Calculated properties

the initial complex of ScHCl₂ with BH₃ on the gas-phase ligand-exchange pathway to ScH₂Cl + BH₂Cl (singlet) was studied in PW6B95-D3(BJ)//ωB97X-D3(BJ) (remark: not checked against measurements), where its relative enthalpy at 298 K (vs. separated reactants) equals -247.3 kJ mol⁻¹.

Within r2SCAN+rVV10, a free-standing (110) film of 8 cation layers cut from monoclinic (P21/c) Hf0.5Zr0.5O2 (Hf and Zr in alternate planes, with 3 NH3 taken up on each face per 38 Å² cell) (remark: not checked against measurements; some molecules are loosely bound and turn easily; sensitive to the arrangement of H; the k-mesh can miss a band edge) is found to have a depth of the valence band maximum below the higher of the two surface vacuum levels of 5.40 eV, an ionization energy (IE) on the side with the lower vacuum energy of 5.35 eV, an electron affinity (E_vac − E_C), higher-E_vac face of 1.16 eV, an EA (lower-vacuum-level face) of 1.11 eV and a calculated E_g (counting any surface states) of 4.25 eV.

the gas-phase oxidative addition CuCp + HI → CuHCpI was studied in ωB97M-V//ωB97X-D3(BJ) (remark: this method missed its lab check on transition metals' reaction enthalpies; a species has a lower, rearranged form; a species is a high-lying triplet, not what would really form), where its enthalpy of reaction at 298 K equals 59.8 kJ mol⁻¹, its reaction free energy ΔG at 100 °C and 1 bar equals 94.3 kJ mol⁻¹, its reaction free energy ΔG at 200 °C and 1 bar equals 104.4 kJ mol⁻¹, its reaction free energy ΔG at 300 °C and 1 bar equals 114.6 kJ mol⁻¹ and its reaction free energy ΔG at 400 °C and 1 bar equals 124.7 kJ mol⁻¹.

Within RPBE//rev-vdW-DF2, CO on Al/Ru-terminated RuAl(110) (remark: the same calculation in rev-vdW-DF2 missed its lab check on binding energies) is found to have a G_ads (harmonic), 10 Pa, 200 °C of -0.75 eV, a G_ads (harmonic), 10 Pa, 300 °C of -0.53 eV and a G_ads (harmonic), 10 Pa, 400 °C of -0.30 eV.